First-principles data

## SnVS2Se2 (space group P-3m1)
LDA results
elastic constant C13: 19.26 GPa
elastic constant C33: 39.78 GPa
elastic constant C44: 15.66 GPa
largest spin moment on one atom: 0.780 μB
magnetocrystalline anisotropy per volume (positive for an easy axis): -0.231 MJ/m³
orbital moment of the most magnetic element: -0.005 μB

## MnAu₅Sb (space group #123)
LDA results
elastic constant C13: 118.0 GPa
elastic constant C33: 163.2 GPa
elastic constant C44: 33.88 GPa
largest spin moment on one atom: 4.012 μB
magnetocrystalline anisotropy (positive for an easy axis): -0.150 meV/atom
magnetocrystalline anisotropy per volume (positive for an easy axis): -1.311 MJ/m³